Computed values

With rev-vdW-DF2, we obtain for TiPtS₃Se [Pm] a cell volume per atom of 19.6 Å3/atom.